LDA predicts that a two-dimensional structure of Al2PN (remark: doubtful: it includes the strain energy of another functional's geometry) has an energy of mixing from AlN and AlP as such sheets of 179.4 meV/atom.